Computed values

MnPaGe2O8 (I-4m2); r2SCAN+U; ε2^inter(3 eV) 0.24; ε2^inter(5 eV) 4.9
MgGa4 (I4/mmm); r2SCAN; ε2^inter(3 eV) 18; ε2^inter(5 eV) 3.3
Mg2Pd4Al3 (C2/m); r2SCAN; ε2^inter(3 eV) 7.3; ε2^inter(5 eV) 6.4
NbV2Al2 (C2/m); r2SCAN; ε2^inter(0.5 eV) 69; ε2^inter(0.75 eV) 57; ε2^inter(1 eV) 45; ε2^inter(1.25 eV) 31; ε2^inter(1.5 eV) 30; ε2^inter(2 eV) 23
Li5Ni3N3 (P-62m); r2SCAN; ε2^inter(3 eV) 3.6; ε2^inter(5 eV) 4.0
AgAu3InGa (P2_1/m); r2SCAN; ε2^inter(0.5 eV) 138; ε2^inter(0.75 eV) 77; ε2^inter(1 eV) 42; ε2^inter(1.25 eV) 31; ε2^inter(1.5 eV) 28; ε2^inter(2 eV) 16
MgPt2Zn (P4/mmm); r2SCAN; ε2^inter(3 eV) 11; ε2^inter(5 eV) 6.4
ScHfRuAl (P4mm); r2SCAN; ε2^inter(3 eV) 19; ε2^inter(5 eV) 11
YPtGa6 (P4/mmm); r2SCAN; ε2^inter(0.5 eV) 76; ε2^inter(0.75 eV) 44; ε2^inter(1 eV) 36; ε2^inter(1.25 eV) 35; ε2^inter(1.5 eV) 32; ε2^inter(2 eV) 26
Mg2Pd2Si (C2/c); r2SCAN; ε2^inter(0.5 eV) 60; ε2^inter(0.75 eV) 35; ε2^inter(1 eV) 35; ε2^inter(1.25 eV) 28; ε2^inter(1.5 eV) 24; ε2^inter(2 eV) 17
MgRh2 (Cm); r2SCAN; ε2^inter(3 eV) 12; ε2^inter(5 eV) 5.7
Y2ScPd3 (P-3m1); r2SCAN; ε2^inter(3 eV) 4.5; ε2^inter(5 eV) 9.8
CaPtGa3 (Cmcm); r2SCAN; ε2^inter(0.5 eV) 46; ε2^inter(0.75 eV) 52; ε2^inter(1 eV) 36; ε2^inter(1.25 eV) 28; ε2^inter(1.5 eV) 28; ε2^inter(2 eV) 22
Sr2Ag5Al5 (Amm2); r2SCAN; ε2^inter(3 eV) 13; ε2^inter(5 eV) 4.1
Sr2RhCu6Zn (C2/m); r2SCAN; ε2^inter(3 eV) 9.1; ε2^inter(5 eV) 4.2
La4YTe5 (I4/m); r2SCAN+rVV10; ε2^inter(3 eV) 1.9; ε2^inter(5 eV) 9.5
La8Zn2Si (C2/m); r2SCAN; ε2^inter(3 eV) 9.9; ε2^inter(5 eV) 4.4
LaMg2Zn3 (P6/mmm); r2SCAN; ε2^inter(0.5 eV) 69; ε2^inter(0.75 eV) 40; ε2^inter(1 eV) 33; ε2^inter(1.25 eV) 25; ε2^inter(1.5 eV) 34; ε2^inter(2 eV) 30
ScZnInGa (Pmmm); r2SCAN; ε2^inter(0.5 eV) 19; ε2^inter(0.75 eV) 20; ε2^inter(1 eV) 21; ε2^inter(1.25 eV) 28; ε2^inter(1.5 eV) 43; ε2^inter(2 eV) 36
ScIr2 (P63/mmc); r2SCAN; ε2^inter(0.5 eV) 75; ε2^inter(0.75 eV) 82; ε2^inter(1 eV) 56; ε2^inter(1.25 eV) 46; ε2^inter(1.5 eV) 39; ε2^inter(2 eV) 44
ScZrSe3 (C2/m); r2SCAN; ε2^inter(3 eV) 9.0; ε2^inter(5 eV) 6.7
HfAu6In (C2/m); r2SCAN; ε2^inter(0.5 eV) 29; ε2^inter(0.75 eV) 43; ε2^inter(1 eV) 54; ε2^inter(1.25 eV) 53; ε2^inter(1.5 eV) 45; ε2^inter(2 eV) 26
MgNiSb (Pnma); r2SCAN; ε2^inter(0.5 eV) 25; ε2^inter(0.75 eV) 24; ε2^inter(1 eV) 14; ε2^inter(1.25 eV) 13; ε2^inter(1.5 eV) 11; ε2^inter(2 eV) 10
LaZn5Al7 (Imm2); r2SCAN; ε2^inter(3 eV) 13; ε2^inter(5 eV) 3.7